DFT results

Formula & Space group & Case & Functional & Remark & Result \\
\hline
hydroxylated m-HfO$_{2}$(-111) slab with 2.3 singly coordinated and 2.3 bridge-bonded OH groups per nm² of surface & - & surface O atom (bonded to 2 H and Hf; donating an H bond to O; 0.2 Å above the adsorbate-free surface's top heavy atom) beside intact adsorbed Cr(CO)6, surface coverage 0.76 nm⁻² & r2SCAN ΔSCF on r2SCAN+rVV10 geometries & its lab check passed, but had no case like this; a bond of the surface opens & O 1s binding energy (referenced to the vacuum level of the adsorbate-free surface, calibrated to one measured line) 539.53 eV; binding energy offset of the oxygen 1s photoemission peak from the substrate's own peak 4.32 eV; O 1s XPS shift due to initial-state effects, measured from the substrate's own peak 2.29 eV; final-state term of ΔE$_{B}$(O 1s) relative to the substrate peak 2.03 eV \\
(11-20) 4H-SiC with a nitrided SiO$_{2}$ dielectric & - & Si atom (bonded to 1 H at 1.48 Å, 1 N at 1.81 Å and 2 C at 1.82 to 1.92 Å; 5.7 Å from the defect's centre; 0.7 Å into the 4H-SiC from the interface) at interstitial H (charge -1; 2.4 Å into the amorphous SiO2 from the interface) in a stack & PBEsol ΔSCF on HSE06 geometries & atoms' shifts narrowly missed their lab check; one small model of the interface; the frozen core made Si's shifts 12% too large in test molecules & ΔBE (Si 2p, same atom, with defect minus without) -0.90 eV; Si 2p ΔBE, initial-state part (with defect minus without, same atom) -0.89 eV; final-state (screening) contribution to the Si 2p binding energy shift relative to the same atom in the defect-free structure -0.01 eV \\
third transition state in the aqueous cleavage of the Hf-O bond of Hf(OSiH3)2(OH)-OSiH3 (a cluster model of a silicate of Hf) by HF & - & 3 further explicit waters, etchant at 1 mol/L, a path on which the metal first binds the new group; at this point: Hf-O breaks & ωB97M-V/SMD//B3LYP-D4 & - & Wiberg index of the scissile Hf–O bond to the leaving group 0.10; IAO partial charge of the central Hf 1.74 e; intrinsic atomic orbital (IAO) charge of the departing oxygen -0.88 e \\
amorphous Ga-Zn oxide (Ga:Zn = 1:1) & - & O atom (bonded to 2 Ga and 1 Zn; 3.56 Å from the defect) at interstitial H (charge -1; as a hydroxyl; nearest metals Zn at 2.4 Å, Zn at 2.4 Å, Zn at 2.5 Å, Zn at 2.6 Å and Ga at 2.7 Å) & HSE06 on r2SCAN geometries & such values missed their lab check; a learned potential made the glass; metals trap two of the electrons; includes a lasting rearrangement of the glass & oxygen-17 quadrupolar coupling C_Q 5.54 MHz \\
clean (001) face of TiSi$_{2}$ in the C54 structure & - & Mo atom (in C6MoO5; bonded to 6 C) of reacted Mo(CO)6 (split into C6MoO5 (on Si and Ti) and O (on Si and Ti)), surface coverage 0.64 nm⁻² & r2SCAN on r2SCAN+rVV10 geometries & the thin slab distorts; the surface is metastable, as it has a lower form; other products may be lower & Q$_{Bader}$ of Mo (ground state) 1.36 e; Q$_{Bader}$ of Mo (final state, incl. core-hole charge) 1.06 e; core-hole-induced increase in the adsorbate's Bader electron count (overestimates CT) 0.59 \\
a shorted capacitor of wurtzite Al0.86B0.14N (0001) between N-ended NbN(111) electrodes & - & 8 cation planes thick, ordered alloy with zigzag chains of the rarer cation, rock-salt NbN strained to fit the film, single domain, at the interface that the polarization points away from & r2SCAN+rVV10 & not checked against measurements; an electrode reconstructed; an interface reacted & density of atomic contacts across the interface between film-side N and electrode-side Nb 10.8 per nm²; min. contact length (film N to electrode Nb) 1.91 Å; average N(film)–Nb(electrode) contact distance 2.23 Å; density of atomic contacts across the interface between film-side B and electrode-side Nb 1.8 per nm²; min. contact length (film B to electrode Nb) 2.60 Å; average B(film)–Nb(electrode) contact distance 2.60 Å \\
hydrogen interfacial diffusion at the coincidence-lattice interface of Mo(110) against Ti(0001) & - & 15:14 lattice match, 0.4° rotation, strains of 1.4% and -0.6% in Ti & RPBE & the same calculation in r2SCAN missed its lab check; an idealized interface; the defect probably lies lower away from the interface; a lower structure of the clean boundary exists & interstitial H migration energy along [-111] 0.42 eV; interstitial H migration energy along [1-12] 0.31 eV \\
AlN(0001) with a 3:4 F:top-layer Al ratio, after substitution of 3.0 N nm⁻² by 3 F apiece & - & A = 1.00 nm² per surface cell & RPBE//r2SCAN+rVV10 & a rebuilt layer, which a real surface needn't reach; the polar slab has an unscreened field & change in vacuum level on surface modification, aligned to the potential in the slab interior 0.41 eV \\
reactant complex of the gas-phase protolysis MoH2(EtCp)2 + HCl → MoH(EtCp)2Cl + H2 & - & in the singlet electronic state & ωB97X-D3(BJ) & - & H–H distance (bond formed in the reaction) 1.67 Å; Mayer bond index for the H-H bond formed by the reaction 0.05 \\
rearranged form of amorphous Al2O3 with OH, then modified (OH replaced by Br: 0.9 per nm²) & - & recoil ejection of Br from the surface, kick along the outward normal to the Br atom, which has 1 Br-Al bond to the surface and lies 0.55 Å below the highest atom, 1.11 nm² cell at 0 K, one trajectory after a recoil of 6.992 eV & r2SCAN molecular dynamics & the fragment may still share charge with the slab where its flight was stopped; a learned potential made the glass & kinetic energy of Br along the surface normal at t = 13.3 fs 6.33 eV; kinetic energy of Br along the surface normal at t = 26.8 fs 5.34 eV; kinetic energy of Br along the surface normal at t = 40.3 fs 4.50 eV; kinetic energy of Br along the surface normal at t = 56.8 fs 3.72 eV; kinetic energy of Br along the surface normal at t = 73.3 fs 3.17 eV; kinetic energy of Br along the surface normal at t = 92.8 fs 2.69 eV \\
reaction Rh(cyclo[CCH2CH2CHCHCH2CH2CH])(EtCp)* → Rh(EtCp)* + cyclo[CCH2CH2CHCHCH2CH2CH]* on Rh(100) & - & - & RPBE//rev-vdW-DF2 & this method puts whole depositions too far uphill; an adsorbate's ring lies on the surface, and has nearly left its metal & reaction energy at infinite separation of the adsorbed species -0.63 eV \\
periodic anatase TiO$_{2}$/SiO$_{2}$ (001) heterostructure & - & (5/1) cation-plane superlattice, fully relaxed to zero stress, SG C2, a ≤ b in the undistorted anatase setting & DFT (LDA) & not checked against measurements; functionals give different space groups & cell length a 3.671 Å; b 3.671 Å; lattice constant c 9.518 Å; V/f.u. 32.07 Å^3; max(abs(α − 90°), abs(β − 90°), abs(γ − 90°)) 0.6 deg \\
reaction HfNF* + H* → HfN* + HF* on Hf/N-terminated HfN(100) & - & - & RPBE//rev-vdW-DF2 & freeing the products takes more than this barrier; a lower minimum lies just before the saddle; only an estimate, as no saddle converged; a reactant or product has no intact minimum & ΔE‡ from the separately adsorbed reactants 2.75 eV \\
the aqueous equilibrium [VO2(C3H4O4)(H2O)3]⁺ + C3H4O4 ⇌ [VO(C3H3O4)(C3H4O4)(OH)]⁺ + 3 H2O & - & ligand, in any protonation state: malonate & ωB97M-V/C-PCM//B3LYP-D4 with no outer waters & not checked against measurements, and ωB97M-V/SMD's mean absolute error on binding constants is 9.3 log units & base-10 logarithm of the equilibrium constant at 25 °C -1.3 \\
the reaction Ir(MeCp)(cod)* → Ir(cyclo[CCH2CH2CHCHCH2CH2CH])(MeCp)* + H* on Ir(111) precovered with 5.0 O per nm² & - & 1.61 nm² cell, cod: 1,5-cyclooctadiene & optB88-vdW//rev-vdW-DF2 & the same calculation in rev-vdW-DF2 missed its lab check on clean surfaces' barriers; any barrier to entering the layer is left out & transition-state level on the energy profile, with the gas-phase reactant as zero -0.66 eV \\
periclase (MgO) & - & $\mathrm{Au_{Mg}}$ defect, charge 0, spin 1/2, about D4h symmetry, nucleus: O with 5 Mg at 1.93 to 2.10 Å and 1 Au at 2.36 Å, 2.36 Å from the atom with the most spin, mean of 2 alike & r2SCAN on HSE06 geometries & - & electric quadrupole interaction constant eQV_zz/h of O-17 0.12 MHz; net spin within the atom's Voronoi cell -0.014 electrons \\
alpha-quartz SiO2 & P3221 & B on Si's site next to S on O's site, charge +2, spin 1/2, about C1 symmetry, nucleus: Si with 3 O at 1.58 to 1.60 Å and 1 S at 2.36 Å, 2.36 Å from the atom with the most spin & hybrid DFT (HSE06) & the isotropic part lacks core polarization & isotropic hyperfine constant a(²⁹Si) 19.6 MHz; anisotropic HF interaction constant b for ²⁹Si (defined by A∥ = a + 2b) 0.76 MHz \\
pristine (10-10) face of GaN & - & ordered monolayer of the sulfonic acid C12H26O3S (R-SO3H → RSO3* + H*, R = dodecyl, H* on a surface anion), 3.04 molecules/nm², 1 per cell & rev-vdW-DF2 & this kind of calculation missed its lab check; such tilts were far too large & angle between the chain axis and the surface normal 54 deg \\
P-4m2 InAlP$_{2}$ with 3.4×10²⁰ Si atoms/cm³ occupying 3.12% of the In positions & - & periodically doped ordered alloy, neutral impurities, r2SCAN cell parameters from before doping, excluding SOC & LAK on r2SCAN geometries & the same calculation in HSE06 missed its lab check; the sampled k-points may miss some valleys & Fermi level with the valence band maximum set to zero 2.406 eV; m*$_{e}$,opt 0.471 m_0; intraband plasma frequency 0.998 eV \\
gas-phase dissociative ionization e⁻ + MnCp(CO)(SMe2) → Mn(CO)(SMe2)⁺ + Cp + 2 e⁻ & - & - & B2GP-PLYP-D3(BJ)//ωB97X-D3(BJ) & not checked against measurements; spin-contaminated & thermochemical reaction threshold ΔE(0 K) 8.92 eV \\
InGaZnO4 & P2/m & Li on Zn's site next to Zn on Ga's site, Ga and Zn ordered in rows, charge -1, spin 1/2, about C1 symmetry, nucleus: In with 6 O at 2.14 to 2.25 Å, 3.11 Å from the atom with the most spin & PBEsol on HSE06 geometries & - & C$_{Q}$(¹¹⁵In) 190 MHz; net spin within the atom's Voronoi cell -0.002 electrons \\
the reaction SiFI* → SiI* + F* on Si-terminated Mo5Si3(110) & - & - & optB88-vdW//rev-vdW-DF2 & the same calculation in rev-vdW-DF2 missed its lab check & E$_{a}$ from the adsorbed reactant 0.84 eV \\
Nb & Im-3m & random distribution of interstitial fluorine, 6.0 defects per 100 lattice sites & DFT-PBEsol & - & minimum F–F nearest-neighbor distance 2.27 Å; closest F···Nb contact 2.05 Å; minimum Nb–Nb nearest-neighbor distance 2.59 Å \\
one extra Mn atom in organosilicate glass (SiCOH) with a 1:1 methyl:Si ratio & - & net charge 0, mean of the cells & HSE06 on r2SCAN geometries & not checked against measurements; the glass is a bond-switching model; an electronic state is unsure & effective migration barrier over 10 Å, measured from the lowest site 2.59 eV \\
reaction Sc(Me-amd)3* → Sc(CH3NC(CH3)NCH2)(Me-amd)2* + H* on Al/Sc-terminated Al3Sc(111) precovered with 2.5 CH3CH(CH2)CH3 per nm² & - & 2.03 nm² cell, Me-amd: N,N'-dimethylacetamidinate & rev-vdW-DF2 & this method missed its lab check on clean surfaces' barriers & E$_{a}$ from the adsorbed reactant 0.95 eV; transition-state level on the energy profile, with the gas-phase reactant as zero -0.91 eV; coverage-induced shift of the transition-state energy from its clean-surface value, both relative to the gas phase 0.78 eV \\
a-In–Ga–Zn–O with cation ratio In:Ga:Zn = 3:2:1 & - & In atom (bonded to 4 O at 2.04 to 2.08 Å), sample 7, generated by quenching, no defect introduced & DFT (r2SCAN) & such values missed their lab check, which had only other elements; a learned potential made the glass & ¹¹⁵In nuclear quadrupole coupling constant (C_Q) -154 MHz; EFG asymmetry parameter η 0.18 \\
bare Pd(111) surface & - & C atom (in C6H14NSi; bonded to H, N and 2 C; one of 2 alike) of reacted SiH3(NiPr2) (split into C6H14NSi (on Pd) and 3 × H (on Pd)), surface coverage 0.95 nm⁻² & r2SCAN ΔSCF on r2SCAN+rVV10 geometries & not checked against measurements; other products may be lower; the hole is probably overscreened in this small cell; a charge-transfer final state, so the main line may lie higher & core-level C 1s binding-energy shift (relative to C bonded to H, N and 2 C in gaseous SiH3(NiPr2), after adding the adsorbate-free surface's work function) -0.25 eV; final-state (screening) part of the C 1s shift (relative to C bonded to H, N and 2 C in gaseous SiH3(NiPr2), after adding the adsorbate-free surface's work function) -1.56 eV \\
zinc blende CdTe & - & $\mathrm{P_{i}}$ defect & r2SCAN+rVV10 & the spin is unsure; a lower state may be missing & number of unpaired electrons (q = +2) 1; number of unpaired electrons (q = +1) 0.0; number of unpaired electrons (q = 0) 1; number of unpaired electrons (q = -1) 0.0; on-site magnetic moment of P in the +2 charge state, integrated over the PAW sphere 0.27 Bohr magnetons; on-site magnetic moment of P in the 0 charge state, integrated over the PAW sphere 0.15 Bohr magnetons \\
AlN:Mg (rock salt, 6.25 cation% Mg, 2.08% of N sites vacant for charge compensation) & - & cell and ions relaxed to zero stress, single Al$_{45}$Mg$_{3}$N$_{47}$ SQS cell & r2SCAN+rVV10 & this method missed its lab check & energy relative to the wurtzite phase 228.0 meV per formula unit \\
wurtzite ZnO & P6$_{3}$mc & $\mathrm{Cu_{Zn}}$ defect, charge state +1, 2 unpaired electrons, free-carrier scattering neglected, defect concentration 1 × 10²⁰ cm⁻³ & r2SCAN + T-matrix and Boltzmann transport & this method missed its lab check on dopants that give free carriers; the defect's scattering is probably a little low; leaves out scattering by the defect's spin or reorientation; the change in the bonds probably reaches beyond the atoms calculated; the longest shear waves are probably too slow; sensitive to a small gap between the defect's levels & mean defect scattering rate of 0.5 THz phonons 0.047 ns⁻¹; mean defect scattering rate of 1 THz phonons 0.60 ns⁻¹ \\
cubic Y$_{2}$O$_{3}$ & - & nearest-neighbor $\mathrm{N_{O}}$–$\mathrm{V_{Y}}$ pair, charge +1, spin 1/2, on the Y site with 6 O at a mean 2.28 Å, about C1 symmetry, nucleus: O with 4 Y at 2.23 to 2.33 Å, 3.14 Å from the atom with the most spin & r2SCAN on HSE06 geometries & - & electric quadrupole interaction constant eQV_zz/h of O-17 -0.70 MHz; net spin within the atom's Voronoi cell 0.007 electrons \\
HCHO* → HCO* + H* on Mo(110) already carrying 6.2 × 10¹⁴ Br adatoms/cm² & - & lateral cell area: 1.12 nm² & harmonic transition-state theory on r2SCAN+rVV10//rev-vdW-DF2 & the same calculation in rev-vdW-DF2 missed its lab check on clean surfaces' barriers; any barrier to entering the layer is left out & log10 of the reactive sticking probability at 300 °C, assuming no blocking by the layer 0.0 \\